Simulation summary

Compound & Space group & Case & Theory & Hole DOS effective mass (G0W0) [m₀] \\
\hline
AgBeAlTe3 & Cc & start: r²SCAN, carriers: holes & G0W0@r²SCAN, with spin-orbit coupling where it matters, at 300 K & 0.68 \\